First-principles data

## CaSO<sub>4</sub> in Cmcm, no. 63, nonmagnetic calculation
PBE results
theoretical density: 2.84 g/cm3
E<sub>coh</sub>: 5.09 eV/atom
measured: CaSO4 (Cmcm): cohesive energy = 2887.8 kJ/mol (298 K, standard enthalpy of atomisation); CaSO4 (orthorhombic, Cmcm): density = 2.96 g/cm³ (298 K)

## PbSb2O6-type MnSb<sub>2</sub>O<sub>6</sub>
r2SCAN+U results
theoretical density: 5.96 g/cm3
E<sub>compound</sub> − E<sub>competing</sub> phases: 27 meV atom⁻¹